Calculated properties

compound & space group & case & theory & remark & result \\
\hline
Pb₂TiReO₆ & Fm3̄m, cubic & lattice fixed to that of Ca₂TiReO₆ & GGA-PBEsol & - & avg. NN distance r$_{NN}$ 2.097 Å; mean Pb-site bond distance (CN = 12) 2.743 Å \\
TiO2 & Fm-3m & on the lattice of HfO2 & LDA & - & avg. NN distance r$_{NN}$ 2.159 Å; mean Ti-site bond distance (CN = 8) 2.159 Å \\
WMo3Te8 & Pmm2 & +1.6% biaxial strain in the (010) plane, other dimensions held & rev-vdW-DF2 & - & avg. NN distance r$_{NN}$ 2.744 Å; shortest Te–neighbor distance in the first coordination shell 2.743 Å; distance from tellurium to the furthest atom in its first coordination sphere 2.747 Å \\
GaAl$_{2}$As$_{3}$ & P3m1 & (0001)-plane biaxial strain: +2.4%, cell clamped out of plane & GGA-PBEsol & - & avg. NN distance r$_{NN}$ 2.484 Å; shortest Al–neighbor distance in the first coordination shell 2.479 Å; distance from aluminum to the furthest atom in its first coordination sphere 2.507 Å \\
Bi2WO6 & Cmce & +2% uniaxial strain along [001], other dimensions held & GGA-PBEsol & - & avg. NN distance r$_{NN}$ 2.057 Å; shortest O–neighbor distance in the first coordination shell 1.892 Å; distance from oxygen to the furthest atom in its first coordination sphere 2.384 Å \\
ordered Ca$_{0.5}$Sr$_{0.5}$TiO$_{3}$ & P4mm & (001)-plane biaxial strain: +3%, cell clamped out of plane & GGA-PBE & - & avg. NN distance r$_{NN}$ 2.048 Å; shortest Sr–neighbor distance in the first coordination shell 2.639 Å; distance from strontium to the furthest atom in its first coordination sphere 3.116 Å \\
maricite-type sodium manganese(II) phosphate & - & (100)-plane biaxial strain: -1.5%, cell clamped out of plane & r²SCAN & not the ground state & avg. NN distance r$_{NN}$ 1.726 Å; shortest P–neighbor distance in the first coordination shell 1.525 Å; distance from phosphorus to the furthest atom in its first coordination sphere 1.554 Å \\
AuAg$_{9}$In$_{2}$ & Cmmm & (001)-plane biaxial strain: +2.4%, cell clamped out of plane & GGA-PBE & - & avg. NN distance r$_{NN}$ 2.992 Å; shortest Au–neighbor distance in the first coordination shell 2.976 Å; distance from gold to the furthest atom in its first coordination sphere 3.042 Å \\
ordered In$_{0.6}$Ga$_{0.4}$As & Cm & (100)-plane biaxial strain: -3%, cell clamped out of plane & GGA-PBE & - & avg. NN distance r$_{NN}$ 2.496 Å; shortest As–neighbor distance in the first coordination shell 2.434 Å; distance from arsenic to the furthest atom in its first coordination sphere 2.647 Å \\
Cu$_{12}$Sn$_{3}$Sb & Pmm2 & (001)-plane biaxial strain: +1.5%, cell clamped out of plane & r²SCAN & - & avg. NN distance r$_{NN}$ 2.633 Å; shortest Cu–neighbor distance in the first coordination shell 2.589 Å; distance from copper to the furthest atom in its first coordination sphere 3.059 Å \\
ordered SrZr$_{0.5}$Ti$_{0.5}$O$_{3}$ & I4/m & (100)-plane biaxial strain: +1.5%, cell clamped out of plane & GGA-PBEsol & - & avg. NN distance r$_{NN}$ 2.119 Å; shortest Zr–neighbor distance in the first coordination shell 2.089 Å; distance from zirconium to the furthest atom in its first coordination sphere 2.105 Å \\
TiGeO$_{4}$ & F$\bar{4}$3m & pressurized to 4.5 GPa & r²SCAN & doubtful: two programs disagree under PBEsol & avg. NN distance r$_{NN}$ 1.723 Å \\
ordered PdGe$_{0.5}$Si$_{0.5}$ & Pmc2$_{1}$ & shear strain of +3.6% between the [001] and [100] directions & GGA-PBEsol & - & avg. NN distance r$_{NN}$ 2.446 Å; shortest Pd–neighbor distance in the first coordination shell 2.419 Å; distance from palladium to the furthest atom in its first coordination sphere 2.923 Å \\
ordered Hf$_{0.2}$Zr$_{0.8}$N & C2/m & shear strain of +1.5% between the [010] and [100] directions & GGA-PBE & - & avg. NN distance r$_{NN}$ 2.261 Å; shortest Hf–neighbor distance in the first coordination shell 2.241 Å; distance from hafnium to the furthest atom in its first coordination sphere 2.270 Å \\
AuGaBr$_{4}$ & - & sheet, lattice parameters set to AgGaBr$_{4}$ values & GGA-PBE & - & avg. NN distance r$_{NN}$ 2.609 Å; vertical distance between the top and bottom atoms 3.122 Å; mean Au-site bond distance (CN = 6) 2.877 Å \\
Sc$_{2}$GaN$_{3}$ & P$\bar{3}$m1 & lattice parameters set to Sc$_{2}$AlN$_{3}$ values & GGA-PBEsol & - & avg. NN distance r$_{NN}$ 2.158 Å; mean Ga-site bond distance (CN = 6) 2.129 Å \\